Simulation summary

formula & space group & case & theory & result \\
\hline
monoclinic Ca$_{3}$Al$_{2}$Ge$_{4}$ & C2/m & - & r2SCAN & ⟨q$_{Bader}$⟩(Ca) 1.39 e; ⟨q$_{Bader}$⟩(Al) 1.50 e; ⟨q$_{Bader}$⟩(Ge) -1.80 e \\
TbRh2Ge2 & I4/mmm & - & r2SCAN & shear elastic modulus 72.4 GPa; E 187 GPa; Poisson ratio 0.29; density ρ 9.73 g/cm^3; bulk modulus of elasticity 146 GPa; universal elastic anisotropy index 0.19 \\
cubic Mg$_{6}$Ni$_{16}$Ge$_{7}$ & Fm-3m & - & r2SCAN & ⟨q$_{Bader}$⟩(Mg) 1.59 e; ⟨q$_{Bader}$⟩(Ni) -0.47 e; ⟨q$_{Bader}$⟩(Ge) -0.28 e \\
hexagonal NiCuSi & P6$_{3}$/mmc & - & r2SCAN & ρ × λ (worst axis) 14.1 ×10⁻¹⁶ Ω m² \\
tetragonal Zr$_{2}$Ni$_{2}$Rh$_{4}$B & I4/mmm & - & r2SCAN & number of electrons in occupied 4d states per Zr atom 2.9; band center ε_4d − E$_{F}$ of occupied Zr states -3.04 eV; number of electrons in occupied 3d states per Ni atom 8.8; band center ε_3d − E$_{F}$ of occupied Ni states -1.81 eV; number of electrons in occupied 4d states per Rh atom 8.3; band center ε_4d − E$_{F}$ of occupied Rh states -2.95 eV \\
RbTlMn2Br6 & C2/c & - & r2SCAN+U+rVV10 & magnetic moment per atom 0.0 μ_B/atom \\
orthorhombic Y$_{4}$Ir$_{3}$Ga & Pmm2 & - & r2SCAN & absorptive part of the interband relative permittivity at 0.5 eV 56; absorptive part of the interband relative permittivity at 0.75 eV 56; absorptive part of the interband relative permittivity at 1 eV 40; absorptive part of the interband relative permittivity at 1.25 eV 38; absorptive part of the interband relative permittivity at 1.5 eV 32; absorptive part of the interband relative permittivity at 2 eV 22 \\
cubic Mg$_{3}$NiO$_{4}$ & Pm-3m & - & r2SCAN & site-averaged Ni spin moment (incl. induced contributions) 1.8 Bohr magnetons \\
tetragonal CaLa$_{2}$Pd$_{4}$Sb$_{3}$ & P-4m2 & - & r2SCAN & average volume per atom 24 Å^3/atom \\
SrRu2Sn2B & P4/mmm & 99Ru Mössbauer spectrum & r2SCAN & isomer shift (IS) at the Ru site relative to Ru metal -0.51 mm/s; eQV_zz(Ru) 0.34 mm/s; ruthenium electric field gradient (V$_{zz}$) 4.41 ×10²¹ V/m²; ruthenium electric field gradient (EFG) asymmetry parameter 0.51 \\
tetragonal Sr$_{3}$Nb$_{2}$O$_{7}$ & I4/mmm & - & r2SCAN & visible transmittance T$_{vis}$ at a film thickness of 10 nm 93 %; energy width ΔE of the hyperbolic window 0.57 eV; average interband ε₂ between 800 and 2500 nm 6.8 \\
monoclinic TlUBr$_{4}$ & C2/c & - & r2SCAN+U & energy above hull (E$_{hull}$) 80 meV atom⁻¹; density ρ 6.08 g/cm^3 \\
monoclinic Pb$_{3}$Te$_{2}$At$_{2}$ & C2/m & - & r2SCAN+rVV10 shifted to the HSE06 gap & static refractive index n(0) 3.51; electronic dielectric constant 12.3; index of refraction n for 589 nm light 5.06; birefringence in the long-wavelength limit 0.376; Δn(589 nm) 1.521; direct absorption edge (α = 1 μm⁻¹) 1.72 eV \\
triclinic Gd$_{2}$BiAuO$_{6}$ & P-1 & - & r2SCAN shifted to the HSE06 gap & calculated onset energy in excess of the band gap E$_{g}$ 0.50 eV; direct absorption edge (α = 10 μm⁻¹) 3.89 eV; 589 nm absorption coefficient due to k-conserving transitions 0.011 per μm; ideal solar cell efficiency η (thickness L = 0.5 μm, direct absorption) 13.5 % \\
orthorhombic K$_{2}$HgF$_{4}$ & Fdd2 & - & HSE06 & calculated band gap 4.4 eV \\
triclinic KPdHCl$_{6}$ & P-1 & - & r2SCAN+rVV10 shifted to the HSE06 gap & principal refractive index at 589 nm (19° from b) 2.41; refractive index at 589 nm at 41° to the c axis 2.71; refractive index n at 43° from [100] (λ = 589 nm) 2.93 \\